When AuCrO2 [C2/m] is calculated with PBEsol, the mean distance from the Au site to its 2 nearest neighbours is 2.096 Å.